DFT results

1. surface reaction Al(CH3)3(ads) + MoO2Cl2(ads) → Al(CH3)3Cl(ads) + MoO2Cl(ads) on Mo(110): harmonic transition-state theory on r2SCAN+rVV10//rev-vdW-DF2 (remark: the same calculation in rev-vdW-DF2 missed its lab check on barriers; a pose with a barely broken bond is lower; only an estimate, as no saddle converged) log10(k_rev/s⁻¹) at 300 °C, per site at unit coverages 10.8
2. the reaction H2* → 2 H* on Ru(0001) precovered with 1.9 acac per nm², 1.59 nm² cell, acac: acetylacetonate: harmonic transition-state theory on r2SCAN+rVV10//rev-vdW-DF2 (remark: the same calculation in rev-vdW-DF2 missed its lab check on clean surfaces' barriers) log10(k_rev/s⁻¹) at 300 °C, per site at unit coverages 5.7, base-10 logarithm of the reaction probability per incident gas molecule at 300 °C, if not blocked by the layer 0.0
3. the reaction Ti(CH3)(Cp)* → Ti(CH3)* + (Cp)* on Si-terminated C54-TiSi2(111): harmonic transition-state theory on rev-vdW-DF2 (remark: this method missed its lab check on barriers; the surface itself rearranges) log10(k_rev/s⁻¹) at 300 °C, per site at unit coverages 6.2
4. elementary step MoF5* + SiI3* → MoF4* + SiFI3* on Si-terminated tetragonal MoSi2(112): harmonic transition-state theory on rev-vdW-DF2 (remark: this method missed its lab check on barriers; an adsorbate has partly split; only an estimate, as no saddle converged) log10(k_rev/s⁻¹) at 300 °C, per site at unit coverages -16.6